First-principles data

Formula, Space group, System, measured, Theory, Result
SrNi₂, "P6₃/mmc, no. 194", -, -, r2SCAN, density 6.65 g/cm³; cohesive energy 3.58 eV/atom; states at Fermi level 0.73 per eV per atom
NaMn2SbTe, I41md, -, -, r²SCAN+rVV10, density 4.73 g/cm³; energy above competing phases 40 meV/atom; cohesive energy 3.20 eV/atom
ThCoP, P63/mmc, -, -, r2SCAN, density 9.90 g/cm³; energy above competing phases 53 meV/atom; cohesive energy 5.79 eV/atom; states at Fermi level 0.73 per eV per atom
NaNbV₂O₈, "C2/m, no. 12", -, -, r²SCAN+rVV10, density 3.45 g/cm³; energy above competing phases 23 meV/atom; cohesive energy 6.01 eV/atom
YPd2Si, Pnma, -, -, r2SCAN, density 7.82 g/cm³; cohesive energy 5.25 eV/atom; states at Fermi level 0.36 per eV per atom
Pt2SeBr2, C2/c, -, -, r²SCAN+rVV10, density 8.68 g/cm³; energy above competing phases 25 meV/atom; cohesive energy 3.89 eV/atom
SrFe₂O₄, "P2₁/m, no. 11", -, -, r²SCAN+U, density 4.76 g/cm³; energy above competing phases 46 meV/atom
Ti₂Si₃O₁₀, "Fdd2, no. 43", -, -, r2SCAN, density 3.10 g/cm³; energy above competing phases 113 meV/atom; cohesive energy 6.48 eV/atom
KNaO, "P4̄3m, no. 215", -, -, r2SCAN, density 2.46 g/cm³; energy above competing phases 58 meV/atom; cohesive energy 2.79 eV/atom
YFeN₂, "P4/nmm, no. 129", -, -, r2SCAN, density 5.26 g/cm³; cohesive energy 5.42 eV/atom; states at Fermi level 0.346 per eV per atom
iron trihydroxide, "R3̄, no. 148", -, Fe(OH)3 (monoclinic): density 3.12 g/cm³ (298 K); Fe(OH)3 (phase not stated): cohesive energy 2639.8 kJ/mol (standard enthalpy of atomisation at 298 K), r²SCAN+rVV10, density 3.33 g/cm³; energy above competing phases 8 meV/atom; cohesive energy 4.22 eV/atom
CoAlB, "Cmcm, no. 63", -, -, r2SCAN, density 5.32 g/cm³; energy above competing phases 185 meV/atom; cohesive energy 5.01 eV/atom; states at Fermi level 0.35 per eV per atom
Gd₂Pd₅Pt, "P4/mmm, no. 123", -, -, r2SCAN, density 12.40 g/cm³; energy above competing phases 2 meV/atom; cohesive energy 5.16 eV/atom; states at Fermi level 0.41 per eV per atom
ScAl, "Fd3̄m, no. 227", -, -, PBE, density 3.05 g/cm³; energy above competing phases 389 meV/atom; cohesive energy 3.84 eV/atom; states at Fermi level 1.25 per eV per atom
sodium monoxide, "Fm3̄m, no. 225", -, "density 2.39 g/cm³ (298 K), cohesive energy 881 kJ/mol, or 3.04 eV per atom (atomization energy of the solid, per formula unit)", PBE, density 2.36 g/cm³; energy above competing phases -331 meV/atom; cohesive energy 2.96 eV/atom
Gd₂Mn₂C₃, "C2/m, no. 12", -, -, r2SCAN, density 8.02 g/cm³; energy above competing phases 31 meV/atom; cohesive energy 5.62 eV/atom; states at Fermi level 0.23 per eV per atom
Zr₇Sn, "Pm3̄, no. 200", NM calculation, -, r2SCAN, density 6.88 g/cm³; cohesive energy 5.54 eV/atom; states at Fermi level 1.50 per eV per atom
Ni₃Pd₃In₂Si, "P6̄2m, no. 189", -, -, r2SCAN, density 9.46 g/cm³; energy above competing phases 129 meV/atom; cohesive energy 4.36 eV/atom; states at Fermi level 0.42 per eV per atom
lutetium molybdate, "C2/c, no. 15", -, -, r2SCAN, density 6.29 g/cm³; energy above competing phases 8 meV/atom; cohesive energy 6.20 eV/atom
Rb₃Pt₂Sc₃S₁₀, "Cm, no. 8", -, -, r²SCAN+rVV10, density 4.08 g/cm³; cohesive energy 4.70 eV/atom
CoReO₄Br, "R3m, no. 160", -, -, r2SCAN, density 4.49 g/cm³; energy above competing phases 45 meV/atom; cohesive energy 4.97 eV/atom
MnFe₂N, "I4/mmm, no. 139", -, -, r2SCAN, density 6.84 g/cm³; energy above competing phases 52 meV/atom; cohesive energy 4.58 eV/atom; states at Fermi level 0.36 per eV per atom
MnOs, "Pnma, no. 62", -, -, r2SCAN, density 15.13 g/cm³; cohesive energy 5.71 eV/atom; states at Fermi level 0.70 per eV per atom
Ni₄As₃Se₅, "R3, no. 146", -, -, r2SCAN, density 6.97 g/cm³; energy above competing phases 21 meV/atom; cohesive energy 3.62 eV/atom; states at Fermi level 0.40 per eV per atom
Hf₃Ir₂Pt₁₃Sn₂, "P4/mmm, no. 123", -, -, PBE, density 18.65 g/cm³; energy above competing phases 21 meV/atom; cohesive energy 6.37 eV/atom; states at Fermi level 0.38 per eV per atom
ZnNi₂O₄, "I4₁/a, no. 88", -, -, r²SCAN+U, density 5.95 g/cm³
Na₂MgSnS₄, "P2/m, no. 10", -, -, r2SCAN, density 3.25 g/cm³; energy above competing phases 3 meV/atom; cohesive energy 3.56 eV/atom
PdSnI₆, "R3, no. 146", -, -, r²SCAN+rVV10, density 5.59 g/cm³; energy above competing phases 86 meV/atom; cohesive energy 2.35 eV/atom
NaSb₃O₈, "I222, no. 23", -, -, r2SCAN, density 6.08 g/cm³; energy above competing phases 112 meV/atom; cohesive energy 4.11 eV/atom
CsCl-type TiRh, -, -, TiRh (phase not stated): density 8.31 g/cm³, PBE, density 8.33 g/cm³; energy above competing phases 26 meV/atom; cohesive energy 6.23 eV/atom; states at Fermi level 1.48 per eV per atom
scandium(III) bromide, "C2/c, no. 15", -, "ScBr3 (R-3): density 3.91 g/cm³ (293 K), cohesive energy 3.68 eV per atom (heats of formation)", r²SCAN+rVV10, density 4.00 g/cm³; cohesive energy 4.07 eV/atom
La2CuIrO6, P-1, -, -, r²SCAN+rVV10, density 8.53 g/cm³; energy above competing phases 17 meV/atom; cohesive energy 6.07 eV/atom; states at Fermi level 0.15 per eV per atom